Calculated properties

r2SCAN+rVV10 run on Sr3P2F (C2/c, No. 15) finished: m*_DOS (electrons) = 3.2 m₀, CB effective density of states at 300 K = 1.4e+20 cm⁻³, energy difference between the first and second conduction bands = 0.28 eV, hole effective mass = 2.7 m₀, density of states effective mass of holes = 3.7 m₀, N_v at 300 K = 1.8e+20 cm⁻³